Simulation summary

compound, symmetry, case, lab value, functional, remark, result
Ti5Ni4CuGaGe4, No. 82, temperature: 300, -, "Boltzmann equation in PET-MAD, on a structure that the potential relaxed and DFT didn't", -, "direction-averaged lattice thermal conductivity at room temperature from the phonon BTE with a machine-learning interatomic potential 14.70 W/(m K); lattice contribution to the thermal conductivity at room temperature, maximum over all directions (Boltzmann transport, machine-learnt potential) 15.31 W/(m K); Boltzmann-transport lattice thermal conductivity κl along the poorest-conducting direction at room temperature from a machine-learned force field 14.39 W/(m K); ratio of largest to smallest principal lattice thermal conductivity at room temperature from the phonon Boltzmann equation with a machine-learnt potential 1.06; mean phonon thermal conductivity κph at room temperature for isotopically pure material (Boltzmann transport, machine-learned force field) 15.45 W/(m K); average phonon broadening relative to mode frequency at room temperature from the BTE with a machine-learning force field 0.52 %"
RaTiO3, P4mm, -, -, DD-RSH-CAM with spin-orbit coupling, -, calculated band gap 4.4 eV
PaNTe, No. 129, -, -, "r²SCAN, intrinsic part, bands filled at 300 K", -, r2SCAN spin Hall conductivity with spin polarization parallel to the spin current 3 ħ/e S/cm; intrinsic spin Hall conductivity calculated with r²SCAN 11 ħ/e S/cm
BaGaSi5, No. 62, -, -, DFT (r2SCAN), -, formation energy from the elements -0.2 eV/atom
Cu2BeGeS4, I-42m, -, -, DFT (r2SCAN), -, "lattice thermal conductivity along the a axis at room temperature from the Boltzmann transport equation with r2SCAN 9.48 W/(m K); lattice contribution to the thermal conductivity along b at room temperature (Boltzmann transport, r2SCAN meta-GGA) 9.48 W/(m K); phonon thermal conductivity along the c axis at room temperature from r2SCAN Boltzmann transport calculations 8.62 W/(m K); phonon mean-free-path at a normalised accumulated thermal conductivity of 0.5 at room temperature (Peierls–Boltzmann equation, r²SCAN) 127.2 nm; average lattice thermal conductivity κL at room temperature without isotope scattering (Boltzmann transport equation, r2SCAN) 9.33 W/(m K); fractional four-phonon contribution to the inverse lifetime of heat-carrying phonons at room temperature from Boltzmann transport theory at the r2SCAN level 11.5 %"
MoPO4, No. 63, -, -, r²SCAN+U, -, D_calc 4.46 g/cm^3; decomposition energy (negative if stable) -93 meV/atom
Ni6CrO8, No. 225, -, -, r²SCAN+U+rVV10, -, D_calc 6.16 g/cm^3; decomposition energy (negative if stable) 49 meV/atom
Ru2TaIn, No. 225, temperature: 300, -, Boltzmann equation in r²SCAN+rVV10, without scattering by electrons, "direction-averaged lattice thermal conductivity κL at room temperature from dispersion-corrected r2SCAN 24.2 W/(m K); κ_lat along the lowest-conductivity axis (T = 300 K, BTE, r²SCAN) 24.19 W/(m K); r2SCAN Boltzmann-transport lattice thermal conductivity anisotropy (highest/lowest direction) at room temperature 1.00"
As2Se3, No. 12, -, As2Se3 (phase not stated): hole mobility = 45 cm²/(V s) (300 K), "AMSET without the carriers' screening of phonons (r²SCAN's bands fitted to HSE06's, with spin-orbit coupling)", -, "AMSET hole drift mobility at room temperature 30 cm²/(V s); AMSET-calculated p-type power factor maximized over carrier concentration at room temperature 16.7 μW/(cm K²); Seebeck coefficient calculated with AMSET at room temperature and a hole concentration of 10¹⁹ cm⁻³ 387 μV K⁻¹; ZT_max (p-type, T = 300 K, κph assumed) 0.39; AMSET hole mobility along the second-best axis at room temperature 37 cm²/(V s); inverse hole lifetime due to polar phonons in the impurity-free crystal at room temperature 83.8 per ps"
Os2Ga5Al, No. 35, -, -, DFT (r2SCAN), -, D_calc 8.82 g/cm^3; decomposition energy (negative if stable) 13 meV/atom; cohesive energy 4.58 eV/atom
Ni4V2O9, P-3c1, -, -, r²SCAN+U, -, formation energy from the elements -1.7 eV/atom
Cs3NiO3, No. 14, -, -, r²SCAN+U, the magnetic order is undecided, magnetic moment per atom 0.4 μB/atom
Sn7Te3S10Cl8, No. 1, "gap: HSE06, wavelength: 193, period: 100, width: 30, height: 150", -, "Meep, on r²SCAN+rVV10 with the gap of HSE06", -, wire-grid polarisation extinction ratio for 193 nm light 35.5 dB; WGP transmittance at 193 nm 26 %
CaRh2Si2, No. 139, -, -, DFT-PBEsol, -, mean atomic volume 16 Å^3/atom
OsTe2, No. 58, -, -, r²SCAN+rVV10, -, shear elastic modulus 87 GPa; elastic modulus (E) 215 GPa
Mn2Fe3Al3, No. 12, -, -, DFT-PBEsol, -, "lowest principal resistivity ρ_min at room temperature (phonon scattering only) 30.64 micro-ohm cm; average phonon-limited current spin polarization 32 %; magnitude of the mean phonon-limited current spin polarization 32 %; phonon-limited current spin polarization P, maximized over direction 65 %"
1T-GeS2, P-3m1, carriers: electrons, -, "PBEsol, with the gap widened to HSE06's", -, electronic part of the relative permittivity after widening the bandgap to that of HSE06 8.4; static dielectric constant ε0 with a scissor correction to the HSE06 gap 18.7
Cd4Te3Se, Pmm2, (001) surface, -, r²SCAN+rVV10, -, surface formation energy 0.5 J/m2
ZrNi4Zn, No. 216, -, -, DFT (r2SCAN), -, intermediate-to-maximum principal plasma frequency ratio 1; solar absorptance αs (flat surface) 37 %; visible light transmittance of a film 10 nm thick 29 %; plasmonic quality factor −ε1/ε2 at 633 nm 0.43; spectral reflectance at 633 nm 63 %; polarization-dependent reflectance difference (633 nm) 0 points
LiAl2TaN4(120) surface, No. 31, -, -, DFT (r2SCAN), -, surface formation energy 1.9 J/m2
Mg2MnCu3Sb3, No. 44, -, -, DFT (r2SCAN), -, magnetic moment per atom 0.0 μB/atom
Ba2Ga2GeP2N8, No. 31, -, -, hybrid DFT (HSE06), -, calculated direct band gap 3.92 eV
Rb3NiO3, P21/c, -, -, r²SCAN+U, -, calculated direct band gap 1.62 eV; calculated E_gap with SO coupling 1.61 eV
In2AsP, P-4m2, -, -, Boltzmann equation in r²SCAN+rVV10, -, "off-diagonal share of the lattice thermal conductivity at room temperature from r2SCAN Boltzmann transport 0.00 %; r2SCAN Boltzmann-transport lattice thermal conductivity anisotropy (highest/lowest direction) at room temperature 1.07; κ_lat along the lowest-conductivity axis (T = 300 K, BTE, r²SCAN) 36.00 W/(m K); average frequency-normalised phonon linewidth at room temperature (Boltzmann transport, r2SCAN) 0.80 %; direction-averaged lattice thermal conductivity κL at room temperature from dispersion-corrected r2SCAN 37.8 W/(m K)"
MgSi8C8, R-3m, temperature: 300, -, DFT (r2SCAN), -, "largest eigenvalue of κ_lat (r2SCAN, phonon BTE, T = 300 K) 137.25 W/(m K); average lattice thermal conductivity κL at room temperature without isotope scattering (Boltzmann transport equation, r2SCAN) 124.52 W/(m K); fractional four-phonon contribution to the inverse lifetime of heat-carrying phonons at room temperature from Boltzmann transport theory at the r2SCAN level 6.0 %; phonon mean-free-path at a normalised accumulated thermal conductivity of 0.5 at room temperature (Peierls–Boltzmann equation, r²SCAN) 89.5 nm; lattice thermal conductivity along the a axis at room temperature from the Boltzmann transport equation with r2SCAN 137.25 W/(m K); lattice contribution to the thermal conductivity along b at room temperature (Boltzmann transport, r2SCAN meta-GGA) 137.25 W/(m K)"
Y3BiTe2, No. 71, -, -, r²SCAN+rVV10, -, D_calc 6.82 g/cm^3; decomposition energy (negative if stable) 14 meV/atom; cohesive energy 4.86 eV/atom; total DOS at the Fermi energy 0.47 per eV per atom
MnRh2O4(111) surface, No. 227, -, -, r²SCAN+U, -, surface formation energy 1.6 J/m2
CrV7O12, No. 146, -, -, DFT (r2SCAN), the magnetic order is undecided, magnetic moment per atom 0.3 μB/atom
Pd5BH4, No. 166, -, -, DFT (r2SCAN), -, Allen–Dynes logarithmic average frequency 22.1 meV; clean-limit London penetration depth (r2SCAN) 42 nm; clean-limit coherence length (r2SCAN) 559 nm; relative width of the superconducting gap distribution on the Fermi surface (r2SCAN functional) 71 %; twice the first moment of the Eliashberg function α²F(ω) in r2SCAN 1770 meV²
Fe6Co2Sn, No. 148, -, -, DFT (r2SCAN), -, mean atomic volume 12 Å^3/atom
L12 Co3Pt, -, -, -, DFT (r2SCAN), -, D_calc 12.65 g/cm^3; decomposition energy (negative if stable) 33 meV/atom; cohesive energy 5.05 eV/atom; total DOS at the Fermi energy 0.61 per eV per atom
Ni2AlB2, No. 65, -, -, DFT (r2SCAN), -, formation energy from the elements -0.2 eV/atom